Relaxed structures from a DFT study of the aqueous equilibrium [Sc(C2O4)(H2O)5]⁺ + C2O4²⁻ ⇌ [Sc(C2O4)2(H2O)3]⁻ + 2 H2O; ligand, in any protonation state: oxalate

They can include metastable forms and fragments. Learned potentials proposed many of the starting structures.

A dissolved species (4 C, 6 H, 11 O and 1 Sc atoms, charge -1, singlet), relaxed in B3LYP-D4 in a continuum of water:
22
pbc="F F F"
Sc -0.097 -0.033 -0.017
O 1.91 0.547 -0.221
C 2.312 1.112 -1.304
O 3.455 1.508 -1.531
C 1.184 1.274 -2.382
O 0.049 0.825 -2.002
O 1.441 1.794 -3.471
O 0.491 -1.789 1.066
C 0.547 -1.766 2.346
O 0.861 -2.706 3.079
C 0.164 -0.378 2.952
O -0.126 0.497 2.062
O 0.159 -0.206 4.173
O -2.259 -0.509 0.03
O -0.11 -1.76 -1.446
O -0.874 2.067 0.152
H -1.346 2.336 0.956
H -0.311 -2.648 -1.112
H -2.646 -1.151 -0.586
H -1.334 2.472 -0.6
H -2.923 0.186 0.164
H -0.545 -1.674 -2.309

A dissolved species (4 C, 8 H, 12 O and 1 Sc atoms, charge -1, singlet), relaxed in B3LYP-D4 in a continuum of water:
25
pbc="F F F"
Sc -0.111 0.091 0.016
O 1.408 -1.071 -0.977
C 1.495 -1.113 -2.252
O 2.33 -1.748 -2.905
C 0.408 -0.256 -2.975
O -0.379 0.339 -2.166
O 0.369 -0.204 -4.209
O 0.023 -1.603 1.392
C 1.002 -1.692 2.207
O 1.22 -2.628 2.985
C 1.965 -0.461 2.164
O 1.606 0.439 1.335
O 2.96 -0.424 2.899
O -1.17 0.847 1.912
O -1.723 -1.401 -0.475
O -1.984 1.463 -0.473
O 0.756 2.123 -0.405
H -1.446 1.777 1.928
H -0.727 0.69 2.761
H -2.004 -1.978 0.253
H -2.525 -1.13 -0.948
H -2.836 1.168 -0.114
H -2.076 1.415 -1.439
H 0.219 2.803 -0.84
H 1.221 2.555 0.329

A dissolved species (4 C, 4 H, 10 O and 1 Sc atoms, charge -1, singlet), relaxed in B3LYP-D4 in a continuum of water:
19
pbc="F F F"
Sc -0.038 0.058 0.248
O 0.046 -1.847 -0.589
C -1.044 -2.402 -0.997
O -1.143 -3.516 -1.504
C -2.311 -1.502 -0.787
O -2.041 -0.37 -0.236
O -3.421 -1.898 -1.134
O 2.047 0.35 0.157
C 2.52 1.115 -0.763
O 3.704 1.392 -0.944
C 1.411 1.714 -1.697
O 0.221 1.333 -1.378
O 1.708 2.465 -2.621
O 0.142 -0.853 2.229
O -0.646 1.779 1.454
H 0.479 -0.359 2.996
H 0.482 -1.759 2.314
H -1.219 1.69 2.233
H -0.898 2.609 1.019

A dissolved species (4 C, 6 H, 11 O and 1 Sc atoms, charge -1, singlet), relaxed in B3LYP-D4 in a continuum of water:
22
pbc="F F F"
Sc -0.107 -0.083 -0.141
O -0.967 -0.319 1.769
C -0.747 -1.389 2.446
O -1.186 -1.641 3.568
C 0.174 -2.415 1.703
O 0.548 -2.013 0.546
O 0.47 -3.487 2.237
O 1.443 3.703 0.827
C 1.206 2.521 0.566
O 0.056 2.014 0.322
C 2.364 1.473 0.506
O 1.956 0.288 0.233
O 3.531 1.812 0.712
O -2.06 0.886 -0.701
O -1.275 -1.61 -1.321
O 0.602 0.319 -2.223
H -2.033 1.855 -0.739
H -2.66 0.595 -1.405
H -1.647 -1.424 -2.197
H -0.854 -2.483 -1.381
H -0.032 0.343 -2.957
H 1.218 1.055 -2.37

A dissolved species with 12 outer waters (4 C, 30 H, 23 O and 1 Sc atoms, charge -1, singlet), relaxed in B3LYP-D4 in a continuum of water:
58
pbc="F F F"
Sc 0.003 0.103 0.628
O 2.089 0.42 0.246
C 2.48 0.947 -0.849
O 3.648 1.165 -1.186
C 1.309 1.333 -1.804
O 0.163 1.038 -1.352
O 1.526 1.884 -2.9
O 0.555 -1.753 1.573
C 0.797 -1.811 2.817
O 1.089 -2.843 3.446
C 0.689 -0.439 3.544
O 0.362 0.512 2.747
O 0.895 -0.342 4.753
O -2.125 -0.105 1.016
O -0.329 -1.484 -0.859
O -0.479 2.266 0.89
H -0.823 2.583 1.758
H -0.583 -2.385 -0.546
H -2.441 -1.031 1.218
H -0.99 2.708 0.178
H -2.712 0.242 0.296
H -0.932 -1.254 -1.619
O -1.784 2.894 -1.525
H -1.147 2.155 -1.665
H -1.444 3.579 -2.139
O -0.646 0.954 -4.529
H 0.097 1.338 -4.016
H -1.21 1.713 -4.741
O 0.734 -5.025 1.787
H 0.893 -4.283 2.421
H 0.381 -5.748 2.327
O 3.894 2.6 -4.174
H 3.545 2.947 -5.008
H 3.096 2.317 -3.673
O -1.005 2.755 3.519
H -0.497 1.911 3.505
H -1.889 2.511 3.835
O -2.853 -2.6 1.607
H -2.283 -3.169 1.033
H -3.765 -2.825 1.367
O -3.547 0.855 -1.1
H -3.143 1.729 -1.306
H -4.506 0.994 -1.078
O 5.592 0.355 0.632
H 6.436 0.547 0.199
H 4.908 0.646 -0.016
O -2.034 -0.79 -2.826
H -2.653 -0.233 -2.307
H -1.563 -0.163 -3.423
O -0.077 4.288 -3.279
H 0.488 3.49 -3.234
H -0.312 4.37 -4.215
O 1.751 -3.31 6.095
H 1.688 -2.492 6.609
H 1.505 -3.043 5.18
O -1.07 -3.967 0.057
H -0.414 -4.41 0.66
H -1.358 -4.642 -0.575

A dissolved species with 12 outer waters (4 C, 32 H, 24 O and 1 Sc atoms, charge -1, singlet), relaxed in B3LYP-D4 in a continuum of water:
61
pbc="F F F"
Sc 0.039 0.043 -0.167
O 1.319 -1.079 -1.552
C 1.244 -0.901 -2.806
O 1.856 -1.541 -3.678
C 0.282 0.25 -3.22
O -0.269 0.831 -2.232
O 0.116 0.528 -4.418
O 0.334 -1.904 0.945
C 1.401 -2.104 1.61
O 1.657 -3.114 2.284
C 2.418 -0.932 1.511
O 2 0.05 0.832
O 3.525 -1.014 2.072
O -0.607 0.48 1.987
O -1.521 -1.343 -0.894
O -1.911 1.306 -0.131
O 0.83 2.112 -0.108
H -1.163 1.274 2.005
H 0.103 0.645 2.675
H -1.58 -2.285 -0.619
H -2.409 -1.077 -1.244
H -2.683 0.883 0.313
H -2.261 1.582 -1.008
H 0.428 2.846 -0.622
H 1.392 2.467 0.621
O -4.007 -0.63 -1.708
H -4.248 -0.447 -0.775
H -3.825 0.262 -2.083
O -2.47 -1.489 2.613
H -1.721 -0.872 2.446
H -2.218 -2.306 2.156
O -1.278 -3.901 0.11
H -1.935 -4.2 0.756
H -0.642 -3.342 0.617
O -3.274 1.935 -2.478
H -2.822 2.079 -3.35
H -3.949 2.627 -2.411
O -1.976 2.227 -4.85
H -1.18 1.65 -4.715
H -1.621 3.126 -4.929
O 2.419 2.883 1.997
H 3.311 2.446 1.934
H 2.59 3.813 2.208
O 3.526 -3.5 -2.656
H 3.939 -3.912 -3.429
H 2.932 -2.805 -3.03
O -4.086 0.005 1.008
H -3.607 -0.598 1.632
H -4.734 0.486 1.543
O 4.723 1.45 1.866
H 5.296 1.565 2.64
H 4.35 0.535 1.953
O 1.255 1.121 3.759
H 1.683 1.841 3.234
H 0.865 1.561 4.529
O -0.389 3.594 -2.078
H -1.288 3.902 -1.892
H -0.501 2.65 -2.331
O 3.792 -3.736 3.928
H 3.484 -4.57 4.311
H 3.065 -3.457 3.324
